When TiV2O6 (P41212) is calculated with r²SCAN+U, the volume is 11 Å³/atom.
We ran DFT (r2SCAN) on BaGdO (P4/nmm, no. 129) and found that its largest atomic moment is 6.93 μB, its magnetisation is 0.00 T, its size of the spin polarisation at Fermi level is 0.00 % and its lead of parallel spins over the best other order is -16 meV per magnetic atom.
When Sn$_{2}$Se$_{3}$ (Pnma, no. 62) is calculated with r²SCAN+rVV10, the shear modulus is 15 GPa and the Young's modulus is 39 GPa.
We ran DFT (r2SCAN) on Be$_{2}$PN$_{3}$ (Cmc2$_{1}$, no. 36) and found that its density is 3.23 g/cm³, its energy above competing phases is -164 meV/atom and its cohesive energy is 5.39 eV/atom.
We ran DFT (r2SCAN) on Fe$_{3}$Pt (Fm-3m, no. 225) and found that its formation energy is -0.2 eV/atom.
We ran DFT (r2SCAN) on ScGeO$_{2}$(BO$_{3}$) (P-1, no. 2) and found that its volume is 12 Å³/atom.
We ran r²SCAN+U on LiCu$_{3}$MnTeO$_{6}$ (C2, no. 5) and found that its density is 5.40 g/cm³ and its energy above competing phases is 11 meV/atom.
When LaSnSbO6 (Pna2_1) is calculated with r²SCAN+rVV10, the calculated band gap is 3.1 eV.
When S$_{4}$O$_{12}$ (P-42$_{1}$c, no. 114) is calculated with G0W0@r²SCAN, the calculated least direct gap by G0W0 with spin-orbit coupling is 9.70 eV and the calculated excess of the least direct gap over the band gap by G0W0 with spin-orbit coupling is 0.00 eV.
We ran DFT (r2SCAN) on Nb$_{3}$VN$_{4}$ (P6$_{3}$/mmc, no. 194) and found that its formation energy is -1.3 eV/atom.
We ran r²SCAN+U on Sr$_{2}$Cu$_{3}$O$_{5}$ (Immm, no. 71) and found that its formation energy is -1.7 eV/atom.
We ran the Bethe-Salpeter equation (on r²SCAN's bands) on NaBiO$_{2}$ (C2/c, no. 15) (gap: G0W0) and found that its binding energy of the lowest singlet exciton by the Bethe-Salpeter equation is 0.190 eV and its separation of the lowest singlet from the first that isn't dark is 155 meV.
We ran the RPA on the bulk modulus (on r²SCAN's orbitals) on WRu$_{3}$ (P-6m2, no. 187) and found that its bulk modulus by the RPA is 316 GPa.
When PdSeO$_{3}$ (P2$_{1}$/m, no. 11) is calculated with r²SCAN+rVV10, the bulk modulus is 30 GPa.
When Ti$_{2}$RuO$_{7}$ (P2$_{1}$/c, no. 14) is calculated with r²SCAN+rVV10, the formation energy is -2.3 eV/atom.
We ran DFT (r2SCAN) on NiMoO$_{3}$ (P-1, no. 2) and found that its net magnetic moment is 0.0 μB/atom.